First-principles data

1. NiSi (P63/mmc): PBE near-Fermi-level density of states (DOS, window half-width ≈ 0.2 eV) 0.445 states/eV per atom, Fermi velocity averaged over the Fermi surface 6.940 10⁵ m/s, energy relative to the Pnma phase 98.42 meV atom⁻¹
2. HfSe6SnZr (P3m1), with the lattice vectors of HfZrSnS6: optB88-vdW near-Fermi-level density of states (DOS, window half-width ≈ 0.2 eV) 0.119 states/eV per atom